Calculated properties

amorphous SiO2 with 4.1 OH per nm², reaction O-[C8H11O2Si]* + HfCp(NMe2)3 → O-Hf(C5H5)(NMe2)2* + [C8H11O2Si]NMe2 (HfCp(NMe2)3 = (cyclopentadienyl)tris(dimethylamido)hafnium) at a full inhibitor layer of trimethoxy(phenyl)silane (bound by SiPh(OMe)3 + H* → SiC8H11O2* + CH4O; 2.1 per nm²), 1.45 nm² cell, gas at 10 Pa / transition-state theory on ωB97M-V//r2SCAN+rVV10 (remark: not checked against measurements; one patch of a glass that a learned potential made; the slab has a lower form; with estimated vibrations) / log10 of the rate constant of the reaction from the adsorbed state in s⁻¹ (250 °C) -13.9